DFT results

According to DFT-PBE, Ti$_2$CN (P4/mmm, tetragonal) has a unit-cell parameter a of 3.031 Å and a cell length c of 4.288 Å. According to DFT-PBEsol, a (11-20) film of Ta2C (about 8 Å thick) has a unit-cell parameter a of 5.266 Å, a b-axis length of 5.361 Å, an average nearest-neighbor distance ⟨d$_{NN}$⟩ of 2.100 Å and a vertical distance between the top and bottom atoms of 6.089 Å.